Simulation summary

We ran DFT-r2SCAN on SrPtAs<sub>2</sub>O<sub>5</sub> (C2/c) and found that its enthalpy of formation is -1.76 eV per atom.
When a (001)-oriented surface of TiMoCo<sub>2</sub>Ge<sub>2</sub> (I-42d) (nonmagnetic calculation) is calculated with r2SCAN+rVV10, the surface energy is 3.09 J m⁻².